Calculations on the reaction OH* + FC6H4NH2 → C6H5FN* + H2O on amorphous SiO₂ surface with an OH density of 4.1 nm⁻² (simulation cell cross-section 1.45 nm²) with r²SCAN+rVV10 (remark: one patch of a glass that a learned potential made; the slab has a lower form) yield a dTS(H–O) of the bond formed in the reaction of 1.25 Å, a dTS(Si–N) of the bond formed in the reaction of 1.82 Å, a dTS(N–H) of the bond cleaved in the reaction of 1.27 Å, a dTS(Si–O) of the bond cleaved in the reaction of 2.12 Å, a lower bound on ν_imag of the transition state of 1104 cm-1 and a ΔZPE‡ relative to the separated reactants of -0.05 eV.
Calculations on acac adlayer on mixed Al/Sc-terminated Al₃Sc(111) (1.16 nm² cell, acac: acetylacetonate) with optB88-vdW//rev-vdW-DF2 (remark: not checked against measurements; the surface itself rearranges) yield an average formation energy per adsorbate at a coverage of 3.4 nm⁻², relative to gas-phase CH₄, H₂O and H₂ of 2.96 eV.
Calculations on an isolated pair of neutral Ga and Au atoms (lowest electronic state found, relative to the separate atoms) with scalar-relativistic ωB97M-V (remark: not checked against measurements) yield an energy relative to the separated atoms at R = 1.4 Å of 29.95 eV, an energy relative to the separated atoms at R = 1.5 Å of 17.89 eV, an energy relative to the separated atoms at R = 1.6 Å of 10.12 eV, an energy relative to the separated atoms at R = 1.8 Å of 1.912 eV, an energy relative to the separated atoms at R = 2 Å of -1.393 eV and an energy relative to the separated atoms at R = 2.2 Å of -2.587 eV.
Calculations on an O atom (neighbours Zn at 1.97 Å (which has 4 O), In at 2.13 Å (6 O), Zn at 2.13 Å (4 O), In at 2.15 Å (5 O); 2.89 Å from the defect) at an O vacancy (charge +2; the missing O was bonded to 2 Ga and 1 Zn; nearest metals Zn at 2.1 Å, Ga at 2.3 Å, Ga at 2.8 Å, Zn at 3.1 Å and In at 3.1 Å) in a-InGaZnO (In:Ga:Zn = 2:1:2) with r²SCAN (remark: such values missed their lab check; a learned potential made the glass) yield a ¹⁷O quadrupole coupling constant (C_Q) of 3.01 MHz and an asymmetry ηQ of the quadrupole coupling tensor of 0.52.
Calculations on interstitial Na in a-SiN:H with 20 at.% H (charge q = +1, average of all cells) with r²SCAN (remark: the glass is a bond-switching model) yield a Q_Bader(Na) at the saddle point of the migration path of 0.87 e, a M_tot (migration transition state) of 0 μB, a d_min(Na–X), X = any atom, migration saddle point of 2.04 Å and a transition-state strain energy of the glass matrix for migration of 0.79 eV.
With r²SCAN, we obtain for CaAuSn [#44] (r²SCAN geometry, a < b < c setting) a specific Sharvin conductance, (111) plane of 0.282 ×10¹⁵ S/m².
With ωB97M-V//PBE0-D3(BJ), we obtain for the gas-phase reaction TiF(NMe2)3 → TiF(NMe2)2 + NMe2 (remark: not checked against measurements; unsure, as CCSD(T) disagrees) a bond-breaking enthalpy at 298 K of 310.3 kJ/mol, a Gibbs free energy of reaction at 298 K and 1 bar of 251 kJ/mol, a Gibbs free energy of reaction at 500 K and 1 bar of 209 kJ/mol and a Gibbs free energy of reaction at 700 K and 1 bar of 169 kJ/mol.
With optB88-vdW//r²SCAN+rVV10, we obtain for the reaction [C2H5O]* + Ru(tmm)(CO)3 → [C2H5O]Ru(tmm)(CO)2* + CO (Ru(tmm)(CO)3 = tricarbonyl(trimethylenemethane)ruthenium) at a full inhibitor layer of ethanol (bound by EtOH + OH* → C2H5O* + H2O; 5.9 per nm²), less one molecule per cell, on amorphous HfO₂ surface with an OH density of 6.7 nm⁻² (simulation cell cross-section 1.19 nm²) (remark: not checked against measurements; a higher saddle may lie on the way; from a constrained structure, not a true saddle; one patch of a glass that a learned potential made; the constraint may raise the top) an apparent activation energy relative to the separated reactants of 2.49 eV and an activation barrier relative to the adsorbed state of 3.30 eV.
Calculations on the aqueous oxidation of the Ge-Si bond of Ge(OSiH3)3-SiH3 (a cluster model of SiGe under its native oxide) by HO2⁻ (3 further explicit waters, etchant at 1 mol/L, multistep oxidation) with ωB97M-V/SMD//B3LYP-D4 (remark: this method missed its lab check) yield a ΔGRC relative to isolated reactants (T = 25 °C) of 20.1 kJ/mol, a Gibbs free energy at 25 °C of adduct intermediate Int1 referenced to the infinitely separated reactants of -14.0 kJ/mol, a Gibbs energy of the second transition state relative to the separated reactants (Si-O forms and Ge-O breaks, 25 °C) of 11.9 kJ/mol, a Gibbs energy of the second intermediate relative to the separated reactants (with the bond whole, 25 °C) of -3.5 kJ/mol, a Gibbs energy of the third intermediate relative to the separated reactants (with the bond broken and nothing in its place, 25 °C) of -76.1 kJ/mol and a Gibbs energy of the fourth transition state relative to the separated reactants (Ge-O forms and O-O breaks, 25 °C) of -24.4 kJ/mol.
With r²SCAN+rVV10//rev-vdW-DF2, we obtain for Si(CH₃)(OC(CH₃)(CHC(CH₃)(O)))/Co(0001) (remark: the same calculation in rev-vdW-DF2 missed its lab check) a formation energy referenced to gas-phase CH₄, SiH₄, H₂O and H₂ of 3.46 eV.
With r²SCAN, we obtain for a Ga atom (bonded to 5 O; 3.51 Å from the defect) at an O vacancy (charge 0; the missing O was bonded to 1 In, 1 Ga and 1 Zn; nearest metals Zn at 1.7 Å, Ga at 1.7 Å, In at 2.5 Å, Ga at 2.6 Å and In at 2.9 Å) in a-InGaZnO₄ (remark: such values missed their lab check; a learned potential made the glass; includes a lasting rearrangement of the glass) a gallium-71 quadrupolar coupling C_Q of -15.0 MHz and an asymmetry ηQ of the quadrupole coupling tensor of 0.10.
Calculations on gaseous Bi(OMe)3 (name: trimethoxobismuth) with ωB97M-V without VV10//ωB97X-D3(BJ) yield a permanent electric dipole moment of 0.60 D.